Calculated properties

Calculations on a F atom occupying an O lattice site in SiGeN2O (P2_1) (x_F = 25%) with GGA-PBE yield a M_tot per cell of 1 Bohr magnetons and a highest spin moment of any atom of 0.126 Bohr magnetons.
With GGA-PBEsol, we obtain for a neutral native Si interstitial in GeSi5 (P3m1) (24-atom host supercell) a theoretical HOMO-LUMO energy gap ΔE_HL of 0.000 eV.
With GGA-PBEsol, we obtain for B substituting for Si (site 3 of 6) in SiGe (P1) (1 in 12) (remark: doubtful: it includes the strain energy of another functional's geometry) a substitution energy of 0.85 eV.
With r²SCAN+rVV10, we obtain for a N atom occupying an O lattice site in TiO2-II (substituted fraction x = 1/16) a M_tot per cell of 1 Bohr magnetons and a highest spin moment of any atom of 0.622 Bohr magnetons.
Calculations on a (11-20)-oriented HgZnS2 surface (R3m) (7.9 Å thick film) with GGA-PBEsol yield an EA of 4.48 eV.
With r²SCAN+rVV10, we obtain for a sheet of SnO (Pmn2_1) (thickness of 2 layers) (remark: doubtful) a hole effective mass (harmonic mean over directions) of 3.497 mₑ.
Calculations on a Ge atom occupying an Al lattice site in NiCuAl (P3m1) (x_Ge = 11.1%) with GGA-PBE yield a D(E) averaged from about 0.4 eV below to about 0.4 eV above E_F of 0.585 states/eV per atom.
With MACE-MPA-0 (machine-learned potential), we obtain for Co4Ag3Pd (R-3m) a G_VRH of 56.77 GPa, a polycrystalline Young's modulus (Hill) of 150.6 GPa, a C11 of 264.1 GPa, a C12 of 133.7 GPa, a C13 of 76.76 GPa and a C33 of 220.6 GPa.
With PW91, we obtain for the (111) surface of L12 MnPt3 (Pm-3m) (8.9 Å film) a spin polarisation near the Fermi level of -2.31 % and a highest spin moment of any atom of 4.059 Bohr magnetons.
With GGA-PBE, we obtain for a (110) film of Y2Si2O7 (~11 Å thick, outermost O replaced by S) an IP of 6.62 eV.
With GGA-PBEsol, we obtain for a Mo atom occupying a Ti lattice site in Hf2TiC3 (P-3m1) (substituted fraction x = 1/4) a D(E) averaged from about 0.4 eV below to about 0.4 eV above E_F of 0.236 states/eV per atom.
Calculations on a (001)-oriented PtGe2 surface (Pnnm) (7.3 Å thick film) with r²SCAN (remark: doubtful) yield a D(E) averaged from about 0.2 eV below to about 0.2 eV above E_F of 0.442 states/eV per atom.
With r²SCAN+rVV10, we obtain for Si2GeC (P-4m2) a D(E) averaged from about 0.4 eV below to about 0.4 eV above E_F of 0.128 states/eV per atom.
With GGA-PBE, we obtain for NaCuCl2 (P3m1) an electron band mass of 0.33 mₑ.
Calculations on a (001)-oriented Ta2C surface (Fd-3m) (4.4 Å thick film) with MACE-MPA-0 (machine-learned potential) yield a γ_surf of 2.53 J/m².
With LDA, we obtain for the (110) surface of MnNi2Al (Fm-3m) (6.1 Å film) a D(E) averaged from about 0.2 eV below to about 0.2 eV above E_F of 0.638 states/eV per atom, a spin polarisation near the Fermi level of -18.15 % and a highest spin moment of any atom of 3.649 Bohr magnetons.
Calculations on a neutral Si-on-W antisite in WMoSi2 (P-6m2) (36-atom cell) with GGA-PBE yield a mean radial displacement of the defect's first coordination shell (positive outward) of 0.034 Å and a maximum atomic displacement in the host lattice of 0.438 Å.
Calculations on a neutral B vacancy (next to 1 As and 3 Sb) in B2SbAs (R3m) (32-atom cell, from the pure elements) with r²SCAN yield a formation energy of 0.83 eV.
With GGA-PBEsol, we obtain for Sn3SiGe5C9 (P31m) a unit cell dimension a of 5.766 Å and a unit-cell parameter c of 8.183 Å.
Calculations on SnGe3 (P-4m2) with GGA-PBEsol yield a D(E) averaged from about 0.4 eV below to about 0.4 eV above E_F of 0.068 states/eV per atom.
With GGA-PBE, we obtain for the (0001) surface of NbC (P63/mmc) (8.9 Å film) a workfunction of 3.55 eV. In the lab, NbC (Fm-3m) shows a work function of 3.8 eV.
Calculations on a (111) film of Zr (about 10 Å thick, with Ti for the outermost Zr) with PW91 yield a workfunction of 3.89 eV.
With GGA-PBEsol, we obtain for InGa2AlP3Sb (Pm) a theoretical bandgap energy of 0.00 eV.
With LDA, we obtain for MgZn2S3 (P3m1) (+1% biaxial epitaxial strain on (0001), i.e. {111} referred to the cubic parent cell) a theoretical largest spacing between adjacent energy levels near the Fermi level of 2.242 eV and a theoretical HOMO-LUMO energy gap ΔE_HL of 2.242 eV.
Calculations on HfTi3N4 (R-3m) with LAK yield a D(E) averaged from about 0.4 eV below to about 0.4 eV above E_F of 0.397 states/eV per atom.
With PET-OMat-S (machine-learned potential), we obtain for Co4Ni3PtB4 (Amm2) an enthalpy of formation of -0.21 eV per atom.
Calculations on NbWGe2Si2 (C2/m) with PET-MAD-S 1.6 (machine-learned potential) yield an incompressibility of 163 GPa.
With r²SCAN, we obtain for a sheet of HfSSe (P3m1) (3 layers) (remark: doubtful) an IP of 5.92 eV.
With GGA-PBEsol, we obtain for a neutral Cd vacancy (site 1 of 2) in Cd3Zn2O5 (R-3m) (30-atom cell) a D(E) averaged from about 0.4 eV below to about 0.4 eV above E_F of 0.348 states/eV per atom.
With GGA-PBEsol, we obtain for a Zn atom occupying a Ni lattice site (site 2 of 2) in Ru3IrNi2Al6 (P4mm) (substituted fraction x = 1/4) (remark: doubtful: the average over energy may be far from the value at the Fermi level itself, and can even change the other way) a D(E) averaged from about 0.4 eV below to about 0.4 eV above E_F of 0.353 states/eV per atom.
With LDA, we obtain for a sheet of Sb4Se3Te3 (Cm) (1-layer) a theoretical bandgap energy of 0.59 eV. Measurements on bulk Sb2Se1.5Te1.5 (alloy) find an optical gap of 0.09 eV (optical properties).
Calculations on a neutral As antisite on the Al site (next to 1 As and 3 Bi) in Al2AsBi (P3m1) (36-atom host supercell) with r²SCAN (remark: doubtful) yield a M_tot per cell of 0.247 Bohr magnetons and a highest spin moment of any atom of 0.038 Bohr magnetons.